Calculated properties

According to harmonic transition-state theory on r2SCAN+rVV10//rev-vdW-DF2, the SiCl(CH3)3* fragmentation step giving SiCl(CH3)2* + CH3* on an Cu(111) slab (remark: the same calculation in rev-vdW-DF2 missed its lab check on barriers; a lower path, on which other bonds change too, may exist; only an estimate, as no saddle converged) has a log₁₀ of the forward rate constant kf (s⁻¹) at 200 °C of -1.8, a log₁₀ of the forward rate constant kf (s⁻¹) at 300 °C of 0.5, a log₁₀ of the forward rate constant kf (s⁻¹) at 400 °C of 2.1, a log₁₀(k_−1/s⁻¹), reverse step, per site with θ = 1 for each reacting adsorbate, T = 300 °C of 2.8 and a log10 of the fraction of gas-phase collisions with the surface that lead to reaction at 300 °C of -10.4.
According to harmonic transition-state theory on optB88-vdW//rev-vdW-DF2, the reaction Ni(dmap)2* → Ni(dmap)* + dmap* on Ni/Si-terminated NiSi(111) precovered with 1.3 dmap per nm² (1.54 nm² cell, dmap: 1-dimethylamino-2-propoxide) (remark: the same calculation in rev-vdW-DF2 missed its lab check on clean surfaces' barriers; an earlier saddle may be higher; may be too fast, as any rise to the separated fragments isn't counted) has a log₁₀ of the forward rate constant kf (s⁻¹) at 200 °C of 8.0, a log₁₀ of the forward rate constant kf (s⁻¹) at 300 °C of 8.7, a log₁₀ of the forward rate constant kf (s⁻¹) at 400 °C of 9.3 and a log10 of the reactive sticking coefficient at 300 °C, neglecting site blocking by the layer of 0.0.
According to harmonic transition-state theory on rev-vdW-DF2, the reaction Rh(CH2CHCH2)2* → Rh(CH2CHCH2)(CH2CHCH)* + H* on Rh(100) (remark: this method missed its lab check on barriers) has a log₁₀ of the forward rate constant kf (s⁻¹) at 200 °C of 9.6, a log₁₀ of the forward rate constant kf (s⁻¹) at 300 °C of 10.3, a log₁₀ of the forward rate constant kf (s⁻¹) at 400 °C of 10.7 and a log₁₀(k_−1/s⁻¹), reverse step, per site with θ = 1 for each reacting adsorbate, T = 300 °C of 7.1.
According to harmonic transition-state theory on RPBE//rev-vdW-DF2, the reaction Co(iPr-amd)2* → Co(CH3CH(CH2)NC(CH3)NCH(CH3)CH3)(iPr-amd)* + H* on Co/Si-terminated CoSi(100) precovered with 0.6 iPr-amd per nm² (1.56 nm² cell, iPr-amd: N,N'-diisopropylacetamidinate) (remark: an adsorbed state may be short-lived; the barrier may be far too high, as the path may not begin at the reactant's lowest pose; may be too fast, as any rise to the separated fragments isn't counted; may be bound too weakly, as this method favours another spin; the reactant is unbound in this method, so this means little) has a log₁₀ of the forward rate constant kf (s⁻¹) at 200 °C of -7.8, a log₁₀ of the forward rate constant kf (s⁻¹) at 300 °C of -4.4 and a log₁₀ of the forward rate constant kf (s⁻¹) at 400 °C of -2.0.
According to harmonic transition-state theory on RPBE//rev-vdW-DF2, the reaction CH3OH* → CH3* + OH* on Ru(0001) precovered with 1.3 cod per nm² (1.59 nm² cell, cod: 1,5-cyclooctadiene) has a log₁₀ of the forward rate constant kf (s⁻¹) at 200 °C of -2.3, a log₁₀ of the forward rate constant kf (s⁻¹) at 300 °C of 0.5, a log₁₀ of the forward rate constant kf (s⁻¹) at 400 °C of 2.5, a log₁₀(k_−1/s⁻¹), reverse step, per site with θ = 1 for each reacting adsorbate, T = 300 °C of -3.2 and a log10 of the reactive sticking coefficient at 300 °C, neglecting site blocking by the layer of -16.2.
At the harmonic transition-state theory on optB88-vdW//rev-vdW-DF2 level, the reaction MoBr4* → MoBr3* + Br* on Mo(110) precovered with 14.3 Al per nm² (1.12 nm² cell) (remark: the same calculation in rev-vdW-DF2 missed its lab check on clean surfaces' barriers; it may split as it lands; may be too fast, as any rise to the separated fragments isn't counted) shows a log₁₀ of the forward rate constant kf (s⁻¹) at 200 °C of 11.1, a log₁₀ of the forward rate constant kf (s⁻¹) at 300 °C of 11.3 and a log₁₀ of the forward rate constant kf (s⁻¹) at 400 °C of 11.5.
At the harmonic transition-state theory on r2SCAN+rVV10//rev-vdW-DF2 level, the reaction Ir(C2H4)2(acac)* + H* → Ir(C2H4)2* + Hacac* on Ir(100) (Hacac: acetylacetone (enol), acac: acetylacetonate) (remark: the same calculation in rev-vdW-DF2 missed its lab check on barriers; the saddle is only one stage's, and another may be higher; DFT didn't follow the whole path; an earlier saddle may be higher) shows a log10 of the forward reaction rate per site in s⁻¹ at unit coverages and 200 °C of 1.8, a log10 of the forward reaction rate per site in s⁻¹ at unit coverages and 300 °C of 3.7 and a log10 of the forward reaction rate per site in s⁻¹ at unit coverages and 400 °C of 5.1.
According to harmonic transition-state theory on optB88-vdW//rev-vdW-DF2, the reaction Ti(CH3CH(CH2)CH3)CpCl2* → TiCpCl2* + CH3CH(CH2)CH3* on Al-terminated γ-TiAl(110) (remark: the same calculation in rev-vdW-DF2 missed its lab check on barriers; a lower path, on which other bonds change too, may exist) has a log₁₀ of the forward rate constant kf (s⁻¹) at 200 °C of 5.6, a log₁₀ of the forward rate constant kf (s⁻¹) at 300 °C of 7.0, a log₁₀ of the forward rate constant kf (s⁻¹) at 400 °C of 8.0 and a log₁₀(k_−1/s⁻¹), reverse step, per site with θ = 1 for each reacting adsorbate, T = 300 °C of 0.9.
According to harmonic transition-state theory on RPBE//rev-vdW-DF2, the bond scission of adsorbed PtHF5 that gives PtF5* and H* on platinum (111) (remark: the path may rise further; only an estimate, as no saddle converged; further bonds break past the saddle) has a log₁₀ of the forward rate constant kf (s⁻¹) at 200 °C of -1.2, a log₁₀ of the forward rate constant kf (s⁻¹) at 300 °C of 1.2, a log₁₀ of the forward rate constant kf (s⁻¹) at 400 °C of 2.8 and a log₁₀(k_−1/s⁻¹), reverse step, per site with θ = 1 for each reacting adsorbate, T = 300 °C of 1.4.
According to harmonic transition-state theory on r2SCAN+rVV10//rev-vdW-DF2, Ta(CH3)3Cl2* → Ta(CH3)3Cl* + Cl* on Al3Ta(110), Al-terminated, 7.2 CH3 nm⁻² precoverage (cell cross-section 1.4 nm^2) (remark: the same calculation in rev-vdW-DF2 missed its lab check on clean surfaces' barriers; the layer has a lower arrangement that the search missed; only an estimate, as no saddle converged; may be too fast, as any rise to the separated fragments isn't counted) has a log₁₀ of the forward rate constant kf (s⁻¹) at 200 °C of -4.6, a log₁₀ of the forward rate constant kf (s⁻¹) at 300 °C of -1.7, a log₁₀ of the forward rate constant kf (s⁻¹) at 400 °C of 0.3 and a log10 of the reactive sticking coefficient at 300 °C, neglecting site blocking by the layer of -15.4.
At the harmonic transition-state theory on RPBE//rev-vdW-DF2 level, the reaction SiH2I2* → SiHI2* + H* on Si-terminated MnP-type RhSi(011) (axes b < a < c) precovered with 4.4 PF3 per nm² (1.58 nm² cell) (remark: the reactant is unbound in this method, so this means little) shows a log₁₀ of the forward rate constant kf (s⁻¹) at 200 °C of -10.6, a log₁₀ of the forward rate constant kf (s⁻¹) at 300 °C of -6.7 and a log₁₀ of the forward rate constant kf (s⁻¹) at 400 °C of -3.9.
At the harmonic transition-state theory on rev-vdW-DF2 level, Co(CO)2(NO)* dissociation into Co(CO)2* and NO* on the Co/Si-terminated CoSi2(110) surface (remark: this method missed its lab check on barriers) shows a log₁₀ of the forward rate constant kf (s⁻¹) at 200 °C of 7.3.
According to harmonic transition-state theory on r2SCAN+rVV10//rev-vdW-DF2, H loss from Si3H8* to give SiH3SiHSiH3* and H* on the Si-terminated (110) facet of Mo3Si already carrying 8.9 Si adatoms per nm² (cell cross-section 1.35 nm^2) (remark: the same calculation in rev-vdW-DF2 missed its lab check on clean surfaces' barriers; the barrier may be too low, as DFT didn't follow the whole path) has a log₁₀ of the forward rate constant kf (s⁻¹) at 200 °C of 9.7, a log₁₀ of the forward rate constant kf (s⁻¹) at 300 °C of 10.1, a log₁₀ of the forward rate constant kf (s⁻¹) at 400 °C of 10.3, a log₁₀(k_−1/s⁻¹), reverse step, per site with θ = 1 for each reacting adsorbate, T = 300 °C of -0.5 and a log10 of the fraction of gas-phase collisions with the surface that lead to reaction at 300 °C of -1.8.
According to harmonic transition-state theory on RPBE//rev-vdW-DF2, dissociation of adsorbed Si2Cl6 into 2 adsorbed SiCl3 on the Si-terminated TaSi2(10-12) surface precovered with 5.2 I per nm² (cell cross-section 1.53 nm^2) (remark: only an estimate, as no saddle converged; may be too fast, as any rise to the separated fragments isn't counted; the reactant is unbound in this method, so this means little) has a log₁₀ of the forward rate constant kf (s⁻¹) at 200 °C of -8.5, a log₁₀ of the forward rate constant kf (s⁻¹) at 300 °C of -4.5 and a log₁₀ of the forward rate constant kf (s⁻¹) at 400 °C of -1.7.
According to harmonic transition-state theory on RPBE//rev-vdW-DF2, the reaction Al(EtCp)(CH3)2* → Al(CH3)2* + (EtCp)* on Al-terminated RuAl(100) (remark: an adsorbate's ring lies on the surface, and has nearly left its metal) has a log₁₀ of the forward rate constant kf (s⁻¹) at 200 °C of 7.5, a log₁₀ of the forward rate constant kf (s⁻¹) at 300 °C of 8.3 and a log₁₀ of the forward rate constant kf (s⁻¹) at 400 °C of 8.9.
At the harmonic transition-state theory on optB88-vdW//rev-vdW-DF2 level, breakdown of N2 already adsorbed on mixed silicon/titanium-terminated Ti5Si3(0001) into 2 adsorbed nitrogen atoms (remark: the same calculation in rev-vdW-DF2 missed its lab check on barriers; the program warned about an electronic state) shows a log₁₀ of the forward rate constant kf (s⁻¹) at 200 °C of 6.5, a log₁₀ of the forward rate constant kf (s⁻¹) at 300 °C of 7.7, a log₁₀ of the forward rate constant kf (s⁻¹) at 400 °C of 8.5 and a log10 of the fraction of gas-phase collisions with the surface that lead to reaction at 300 °C of 0.0.